DFT results

## LaCoN3 (P-1)
r²SCAN results
elastic stiffness constant C24: -10.4 GPa
elastic stiffness constant C25: -2.2 GPa
elastic stiffness constant C26: -15.4 GPa
elastic stiffness constant C34: -0.6 GPa
elastic stiffness constant C35: -40.7 GPa
elastic stiffness constant C36: 7.1 GPa

## C14H18Cu2N2O14 (P-1)
r²SCAN+rVV10 results
elastic stiffness constant C24: 11.1 GPa
elastic stiffness constant C25: 9.5 GPa
elastic stiffness constant C26: 13.6 GPa
elastic stiffness constant C34: 9.9 GPa
elastic stiffness constant C35: 8.6 GPa
elastic stiffness constant C36: 6.8 GPa

## Sc5Se5S2 (C2/m)
r²SCAN results
elastic stiffness constant C11: 137 GPa
elastic stiffness constant C12: 51.6 GPa
elastic stiffness constant C13: 50.1 GPa
elastic stiffness constant C22: 151 GPa
elastic stiffness constant C23: 42.5 GPa
elastic stiffness constant C33: 141 GPa

## MgNi4Zn (F-43m)
r²SCAN results
elastic stiffness constant C11: 227 GPa
elastic stiffness constant C12: 121 GPa
elastic stiffness constant C44: 78.4 GPa

## La2Ir5Zn5 (Pmmm)
r²SCAN results
elastic stiffness constant C44: 58.7 GPa
elastic stiffness constant C55: 53.7 GPa
elastic stiffness constant C66: 78.3 GPa

## Bi11Sb (Cm)
r²SCAN+rVV10 results
elastic stiffness constant C11: 78.2 GPa
elastic stiffness constant C12: 28.0 GPa
elastic stiffness constant C13: 24.2 GPa
elastic stiffness constant C22: 78.7 GPa
elastic stiffness constant C23: 23.8 GPa
elastic stiffness constant C33: 34.1 GPa

## Ag2CdSiTe4 (I-42m)
r²SCAN+rVV10 results
elastic stiffness constant C11: 59.9 GPa
elastic stiffness constant C12: 42.1 GPa
elastic stiffness constant C13: 41.9 GPa
elastic stiffness constant C33: 59.0 GPa
elastic stiffness constant C44: 18.3 GPa
elastic stiffness constant C66: 20.0 GPa

## Al5Ba5Sb (P-6m2)
r²SCAN results
elastic stiffness constant C11: 62.8 GPa
elastic stiffness constant C12: 16.4 GPa
elastic stiffness constant C13: 15.0 GPa
elastic stiffness constant C33: 67.6 GPa
elastic stiffness constant C44: 17.4 GPa

## Ta3MgS6 (P6322)
r²SCAN results
elastic stiffness constant C11: 209 GPa
elastic stiffness constant C12: 53.0 GPa
elastic stiffness constant C13: 33.0 GPa
elastic stiffness constant C33: 106 GPa
elastic stiffness constant C44: 35.3 GPa

## AgMg3Ba4 (P4/mmm)
r²SCAN results
elastic stiffness constant C11: 28.0 GPa
elastic stiffness constant C12: 12.4 GPa
elastic stiffness constant C13: 14.2 GPa
elastic stiffness constant C33: 26.5 GPa
elastic stiffness constant C44: 13.6 GPa
elastic stiffness constant C66: 15.9 GPa

## In7Ga2Sn2 (C2/m)
r²SCAN results
remark: elastically unstable
elastic stiffness constant C11: 49.2 GPa
elastic stiffness constant C12: 36.5 GPa
elastic stiffness constant C13: 39.3 GPa
elastic stiffness constant C22: 46.4 GPa
elastic stiffness constant C23: 41.4 GPa
elastic stiffness constant C33: 56.2 GPa

## Sr2NdCu2GaO7 (Ima2)
r²SCAN results
elastic stiffness constant C11: 190 GPa
elastic stiffness constant C12: 81.1 GPa
elastic stiffness constant C13: 75.0 GPa
elastic stiffness constant C22: 224 GPa
elastic stiffness constant C23: 84.2 GPa
elastic stiffness constant C33: 247 GPa